First-principles data

We ran DFT-r2SCAN on interstitial H near the interface of HfO2 on In-terminated InP(001) (0.1 Å into the amorphous HfO2 from interface 2, the lower cation-terminated (001) face of InP against HfO2, bonded to 1 O at charge +1, bonded to 1 O at charge -1) (remark: one site in one model; a metastable level in HSE06; includes a wider rearrangement of the stack; the H stays a proton, with its electrons on the stack's own atoms; the same calculation in HSE06 missed its lab check) and found that its trap energy ET − EV for the 0/-1 transition, with respect to the InP valence band is 0.84 eV.